Compound & Space group & Theory & Result \\
\hline
MgGa5 & R32 & GGA-PBEsol & resistivity from phonons at 300 K (in the basal plane) 17.49 μΩ cm; resistivity from phonons at 300 K (along c) 17.10 μΩ cm; electron-phonon coupling constant λ 1.485; electrons' mean free path at 300 K 4.232 nm \\
C15 TiCo2 & - & r²SCAN & lowest optical phonon at the zone centre (negative if imaginary) 16.73 cm⁻¹ \\
Al3BP2As2 & Pmm2 & LDA & energy of formation -0.29 eV/atom \\
NaLiSn2I6 & R3 & r²SCAN & lowest optical phonon at the zone centre (negative if imaginary) 31.79 cm⁻¹; mean electronic relative permittivity 5.426; long-wavelength refractive index (mean over directions) 2.329 \\
SnGe3O8 & Immm & optB88-vdW & calculated band gap 0.77 eV \\
Mo2GeSi3 & C2 & HSE & calculated band gap 0.00 eV \\
Mg4SiGeO8 & P3m1 & LDA & mean electronic relative permittivity 2.982; long-wavelength refractive index (mean over directions) 1.727; birefringence (extraordinary less ordinary index) 0.044 \\
TiSi3C4 & R3m & OFR2 & energy of formation -0.23 eV/atom \\